DFT results

substitutional Pt on the Zr site in amorphous Zr41Si11N48, averaged over sites by r²SCAN (remark: not checked against measurements; a learned potential made the glass; some hops differ from the host atom's; only 1 site gave a value; sites were chosen for an easy hop of the host's atom) => impurity–vacancy binding energy with a neighboring V_Zr (positive values mean attraction) -1.03 eV, ΔQ relative to Zr self-diffusion (ΔEm − Eb, vacancy mechanism, Eb > 0 for attraction) -0.80 eV
Si on Zr's site in amorphous Ni50Zr50, mean over sites by PBEsol on r²SCAN geometries (remark: not checked against measurements; a learned potential made the glass; some hops differ from the host atom's; only 1 site gave a value; sites were chosen for an easy hop of the host's atom) => impurity–vacancy binding energy with a neighboring V_Zr (positive values mean attraction) -0.02 eV